Simulation summary

Hg2MgSe2Te in Immm
functional: r²SCAN+rVV10
formation energy: -0.45 eV per atom

monoclinic HfSe4Zr in C2/m
functional: r²SCAN-L
remark: doubtful: it includes the strain energy of another functional's geometry
formation energy: -1.49 eV per atom

trigonal Br6NaPbTl in P312
functional: SevenNet-l3i5+D3(BJ) (machine-learned potential)
formation energy: -1.06 eV per atom

tetragonal AuGeIn2Sr in I4mm
functional: DFT-r2SCAN
formation energy: -0.56 eV per atom